Calculated properties

| compound | space group | system | method | remark | result |
|---|---|---|---|---|---|
| alpha-quartz silicon dioxide | P3221, trigonal | vacancy on the O sublattice complexed with the H interstitial, net magnetization 0 μB (q = +1), 1 μB (q = 0) | DD-r2SCAN | one charge is never the lowest (negative U); from an extrapolated curve; such values missed their lab check | ΔE_rel at q = 0, initial geometry q = +1 4.23 eV |
| wurtzite aluminum nitride | - | Ga-on-Al substitution complexed with a vacancy on the Al sublattice, μ_tot(q = -2) = 1 μB, μ_tot(q = -3) = 0 μB, q = -2 in a metastable atomic configuration | DFT-r2SCAN | such values missed their lab check | ΔE_rel at q = -2, initial geometry q = -3 0.50 eV; Huang–Rhys factor in charge state -2, starting from the geometry of charge state -3 9.6; effective phonon energy at charge -2, -2/-3 configuration coordinate 38 meV; ΔE_rel at q = -3, initial geometry q = -2 0.67 eV; Huang–Rhys factor in charge state -3, starting from the geometry of charge state -2 13; effective phonon energy at charge -3, -2/-3 configuration coordinate 44 meV |
| zincite (zinc(II) oxide) | - | P-on-O substitution, net magnetization 0 μB (q = +7), 1 μB (q = +6) | DFT-HSE06 | it has rearranged away from the named sites; the same atoms are lower as another defect; an unsure charge correction; such values missed their lab check | ΔE_rel at q = +7, initial geometry q = +6 1.31 eV |
| 2H-tungsten diselenide | P63/mmc, hexagonal | N-on-Se substitution, net magnetization 1 μB (q = 0), 0 μB (q = -1) | HISS | such values missed their lab check | ΔE_rel at q = 0, initial geometry q = -1 0.03 eV; Huang–Rhys factor in charge state 0, starting from the geometry of charge state -1 1.6; effective phonon energy at charge 0, 0/-1 configuration coordinate 18 meV; ΔE_rel at q = -1, initial geometry q = 0 0.03 eV; Huang–Rhys factor in charge state -1, starting from the geometry of charge state 0 1.7; effective phonon energy at charge -1, 0/-1 configuration coordinate 19 meV |
| alpha-gallium(III) nitride | - | F-on-N substitution complexed with a Ge-on-Ga substitution, net magnetization 0 μB (q = +3), 1 μB (q = +2) | DFT-r2SCAN | one charge is never the lowest (negative U); the pair isn't bound at some charges; such values missed their lab check | ΔE_rel at q = +3, initial geometry q = +2 1.28 eV |
| c-silicon | - | Pt on a lattice site complexed with the O interstitial, net magnetization 1 μB (q = +1), 0 μB (q = 0) | HISS | such values missed their lab check | ΔE_rel at q = +1, initial geometry q = 0 0.14 eV; Huang–Rhys factor in charge state +1, starting from the geometry of charge state 0 7.0; effective phonon energy at charge +1, +1/0 configuration coordinate 20 meV; ΔE_rel at q = 0, initial geometry q = +1 0.15 eV; Huang–Rhys factor in charge state 0, starting from the geometry of charge state +1 7.4; effective phonon energy at charge 0, +1/0 configuration coordinate 21 meV |
| zinc blende gallium(III) phosphide | - | Ti-on-Ga substitution, net magnetization 1 μB (q = 0), 2 μB (q = -1) | DFT-r2SCAN | such values missed their lab check | ΔE_rel at q = 0, initial geometry q = -1 0.08 eV; Huang–Rhys factor in charge state 0, starting from the geometry of charge state -1 3.0; effective phonon energy at charge 0, 0/-1 configuration coordinate 23 meV; ΔE_rel at q = -1, initial geometry q = 0 0.08 eV; Huang–Rhys factor in charge state -1, starting from the geometry of charge state 0 3.0; effective phonon energy at charge -1, 0/-1 configuration coordinate 23 meV |
| cubic yttria | - | Cu-on-Y substitution, Y site surrounded by 6 O atoms averaging 2.28 Å away, m_tot(q = +1) = 1 μB, m_tot(q = 0) = 2 μB, q = 0 not in its ground-state configuration | DD-r2SCAN | such values missed their lab check | ΔE_rel at q = +1, initial geometry q = 0 1.10 eV; Huang–Rhys factor in charge state +1, starting from the geometry of charge state 0 24; effective phonon energy at charge +1, +1/0 configuration coordinate 41 meV; ΔE_rel at q = 0, initial geometry q = +1 1.41 eV; Huang–Rhys factor in charge state 0, starting from the geometry of charge state +1 31; effective phonon energy at charge 0, +1/0 configuration coordinate 41 meV |
| monoclinic hafnia | - | Sn-on-Hf substitution complexed with the Li interstitial, net magnetization 0 μB (q = +1), 1 μB (q = 0) | HISS | one charge is never the lowest (negative U); such values missed their lab check | ΔE_rel at q = +1, initial geometry q = 0 1.58 eV; Huang–Rhys factor in charge state +1, starting from the geometry of charge state 0 31; effective phonon energy at charge +1, +1/0 configuration coordinate 46 meV; effective phonon energy at charge 0, +1/0 configuration coordinate 41 meV |
| 2H-tungsten disulphide | - | vacancy on the W sublattice, net magnetization 2 μB (q = -2), 1 μB (q = -3) | DD-r2SCAN | the spin is unsure; an unsure charge correction; such values missed their lab check | ΔE_rel at q = -2, initial geometry q = -3 0.07 eV; Huang–Rhys factor in charge state -2, starting from the geometry of charge state -3 4.0; effective phonon energy at charge -2, -2/-3 configuration coordinate 17 meV; ΔE_rel at q = -3, initial geometry q = -2 0.06 eV; Huang–Rhys factor in charge state -3, starting from the geometry of charge state -2 3.4; effective phonon energy at charge -3, -2/-3 configuration coordinate 17 meV |
| carbon (C) | Fd-3m, cubic | Au on a lattice site, net magnetization 2 μB (q = +1), 3 μB (q = 0) | DD-r2SCAN | the spin is unsure; such values missed their lab check | ΔE_rel at q = +1, initial geometry q = 0 0.18 eV; Huang–Rhys factor in charge state +1, starting from the geometry of charge state 0 5.0; effective phonon energy at charge +1, +1/0 configuration coordinate 35 meV; ΔE_rel at q = 0, initial geometry q = +1 0.17 eV; Huang–Rhys factor in charge state 0, starting from the geometry of charge state +1 4.9; effective phonon energy at charge 0, +1/0 configuration coordinate 34 meV |
| cassiterite (stannic oxide) | - | Ir-on-Sn substitution, net magnetization 1 μB (q = +2), 2 μB (q = +1) | DFT-HSE06 | such values missed their lab check | ΔE_rel at q = +2, initial geometry q = +1 0.69 eV; Huang–Rhys factor in charge state +2, starting from the geometry of charge state +1 14; effective phonon energy at charge +2, +2/+1 configuration coordinate 40 meV; ΔE_rel at q = +1, initial geometry q = +2 0.74 eV; Huang–Rhys factor in charge state +1, starting from the geometry of charge state +2 14; effective phonon energy at charge +1, +2/+1 configuration coordinate 43 meV |
| zinc blende silicon carbide | - | Au-on-Si substitution, net magnetization 3 μB (q = 0), 2 μB (q = -1) | HISS | the spin is unsure; such values missed their lab check | ΔE_rel at q = 0, initial geometry q = -1 0.27 eV; Huang–Rhys factor in charge state 0, starting from the geometry of charge state -1 5.6; effective phonon energy at charge 0, 0/-1 configuration coordinate 39 meV; ΔE_rel at q = -1, initial geometry q = 0 0.27 eV; Huang–Rhys factor in charge state -1, starting from the geometry of charge state 0 5.5; effective phonon energy at charge -1, 0/-1 configuration coordinate 40 meV |
| BN | F-43m | N on B's site, net spin 1 μB at charge -1 and 0 μB at charge -2, in a metastable form at charge -2 | DFT-r2SCAN | such values missed their lab check | ΔE_rel at q = -1, initial geometry q = -2 0.72 eV; Huang–Rhys factor in charge state -1, starting from the geometry of charge state -2 7.5; effective phonon energy at charge -1, -1/-2 configuration coordinate 86 meV; ΔE_rel at q = -2, initial geometry q = -1 0.80 eV; Huang–Rhys factor in charge state -2, starting from the geometry of charge state -1 8.1; effective phonon energy at charge -2, -1/-2 configuration coordinate 91 meV |
| ordered Hf0.5Zr0.5O2 | Pc, monoclinic | N interstitial, net magnetization 1 μB (q = 0), 0 μB (q = -1) | DFT-HSE06 | such values missed their lab check | ΔE_rel at q = 0, initial geometry q = -1 1.76 eV; ΔE_rel at q = -1, initial geometry q = 0 1.67 eV |
| bixbyite In2O3 | Ia-3 | Te on O's site, net spin 1 μB at charge +5 and 0 μB at charge +4 | DFT-HSE06 | one charge is never the lowest (negative U); it has rearranged away from the named sites; an unsure charge correction; such values missed their lab check | ΔE_rel at q = +5, initial geometry q = +4 0.86 eV; Huang–Rhys factor in charge state +5, starting from the geometry of charge state +4 28; effective phonon energy at charge +5, +5/+4 configuration coordinate 26 meV; ΔE_rel at q = +4, initial geometry q = +5 0.97 eV; Huang–Rhys factor in charge state +4, starting from the geometry of charge state +5 29; effective phonon energy at charge +4, +5/+4 configuration coordinate 28 meV |
| α-Al2O3 | R-3c | Zn on Al's site next to interstitial H, net spin 2 μB at charge +2 and 1 μB at charge +1 | DFT-r2SCAN | it has rearranged away from the named sites; one charge would lose its carrier to a band; from an extrapolated curve; such values missed their lab check | ΔE_rel at q = +2, initial geometry q = +1 0.52 eV |
| zinc blende gallium(III) arsenide | - | C interstitial, net magnetization 2 μB (q = 0), 1 μB (q = -1) | DD-r2SCAN | the spin is unsure; such values missed their lab check | ΔE_rel at q = 0, initial geometry q = -1 0.38 eV; ΔE_rel at q = -1, initial geometry q = 0 0.46 eV |
| monoclinic zirconium dioxide | P21/c, monoclinic | Se-on-O substitution, O site surrounded by 4 Zr atoms averaging 2.21 Å away, m_tot(q = +6) = 0 μB, m_tot(q = +5) = 1 μB, q = +6 not in its ground-state configuration | DFT-r2SCAN | it has rearranged away from the named sites; one charge is never the lowest (negative U); an unsure charge correction; from an extrapolated curve; such values missed their lab check | ΔE_rel at q = +6, initial geometry q = +5 1.66 eV |
| zinc-blende ZnSe | F-43m | vacancy of Se, net spin 0 μB at charge +2 and 1 μB at charge +1 | DFT-HSE06 | one charge is never the lowest (negative U); such values missed their lab check | ΔE_rel at q = +2, initial geometry q = +1 1.05 eV |
| hexagonal lanthana | P-3m1, trigonal | Ni-on-La substitution, net magnetization 6 μB (q = +3), 5 μB (q = +2) | DD-r2SCAN | the same atoms are lower as another defect; the spin is unsure; such values missed their lab check | ΔE_rel at q = +3, initial geometry q = +2 1.02 eV; Huang–Rhys factor in charge state +3, starting from the geometry of charge state +2 36; effective phonon energy at charge +3, +3/+2 configuration coordinate 23 meV; ΔE_rel at q = +2, initial geometry q = +3 1.15 eV; Huang–Rhys factor in charge state +2, starting from the geometry of charge state +3 38; effective phonon energy at charge +2, +3/+2 configuration coordinate 25 meV |